{"compound": "hydrogenated amorphous silicon carbonitride (SiCN:H) with 39% H (modelled as Si36N22C28H54)", "system": "one CH4 molecule, at one cell's lowest site, centred 2.17 Å from the nearest atom of the undisturbed glass, closest contact H to H 2.11 Å", "method": "rev-vdW-DF2 on r²SCAN+rVV10 geometries", "remark": "not checked against measurements; the glass is a bond-switching model", "solution energy (from the free gas, negative if bound) [eV]": -0.18}